Calculations on Os3Pt on amorphous ZrO2 with r2SCAN with HSE06 band edges (remark: a learned potential made the glass; doubtful) yield a p-type barrier height of 3.313 eV.